Calculations on a fluorine-on-oxygen substitution complexed with a titanium-on-magnesium substitution in B1 magnesium oxide (charge 0, spin 3/2, about Cs symmetry, nucleus: Mg with 5 O at 2.03 to 2.13 Å, 2.93 Å from the atom with the most spin, mean of 2 alike) with r²SCAN on HSE06 geometries yield a C<sub>Q</sub>(²⁵Mg) of 4.92 MHz and a spin density integrated over the atom's Voronoi cell of 0.089 electrons.